{"formula": "YWSi", "sg": "P4/nmm, #129", "xc": "DFT-r2SCAN", "average volume per atom [Å³/atom]": 19.4}
{"formula": "K2MgF4", "sg": "I4/mmm", "xc": "r2SCAN+rVV10", "average volume per atom [Å³/atom]": 14.4}
{"formula": "LiTiTa₃N₅", "sg": "C2, #5", "xc": "DFT-r2SCAN", "average volume per atom [Å³/atom]": 10.0}
{"formula": "Cs4TaIn5P8", "sg": "I222", "xc": "r2SCAN+rVV10", "average volume per atom [Å³/atom]": 30.1}
{"formula": "CsZr18Se4S12", "sg": "Cmm2", "xc": "DFT-r2SCAN", "average volume per atom [Å³/atom]": 20.7}
{"formula": "benitoite-type BaSi₄O₉", "xc": "DFT-r2SCAN", "average volume per atom [Å³/atom]": 12.3}
{"formula": "BaCa₂(O₂)₃", "sg": "C2/c, #15", "xc": "DFT-r2SCAN", "average volume per atom [Å³/atom]": 14.0}
{"formula": "Os₅As₄S₆", "sg": "P2₁/c, #14", "xc": "DFT-r2SCAN", "average volume per atom [Å³/atom]": 16.4}
{"formula": "Pt₄Bi₃Sb₅", "sg": "R3, #146", "xc": "DFT-r2SCAN", "average volume per atom [Å³/atom]": 24.0}
{"formula": "Na₂Zn₃Sn₂S₈", "sg": "P4̄, #81", "xc": "DFT-r2SCAN", "average volume per atom [Å³/atom]": 23.6}
{"formula": "Zr₂Re₇N₁₄", "sg": "C222₁, #20", "xc": "DFT-PBEsol", "average volume per atom [Å³/atom]": 11.4}
{"formula": "Ba₅B₃N₆", "sg": "Im3̄m, #229", "xc": "r2SCAN+rVV10", "average volume per atom [Å³/atom]": 19.1}